Within r2SCAN, Pb in place of Cu at a Σ5 symmetric tilt grain boundary in FCC Cu (boundary plane (310), tilt axis [001]) (0 K tensile test normal to the grain boundary with no lateral cell relaxation, one Pb atom for every 0.20 nm² of boundary, 40-site bicrystal model measuring 3.6 Å in its narrowest direction with a boundary every 12 Å) is found to have a mean lateral stress (at the highest normal stress, tension positive) of 6.9 GPa and a shear stress on the boundary plane (at the highest normal stress) of 0.0 GPa.

Within r2SCAN, the bcc W Σ9(114)[1-10] symmetric tilt grain boundary containing interstitial O (0 K tensile test normal to the grain boundary with no lateral cell relaxation, one O atom for every 0.21 nm² of boundary, 34-site bicrystal model measuring 4.5 Å in its narrowest direction with a boundary every 13 Å) (remark: a rearranged structure's, as its atoms slid first) is found to have a mean lateral stress (at the highest normal stress, tension positive) of 14.9 GPa and a shear stress on the boundary plane (at the highest normal stress) of 0.0 GPa.

the (10-12)[1-210] symmetric tilt grain boundary in hcp Ru (elongated perpendicular to the interface at 0 K, in-plane lattice constrained, 32-site bicrystal, least width 2.7 Å, interfaces separated by 13 Å, 450 eV cutoff) was studied in r2SCAN, where its mean lateral stress (at the highest normal stress, tension positive) equals 18.8 GPa and its shear stress on the boundary plane (at the highest normal stress) equals 0.0 GPa.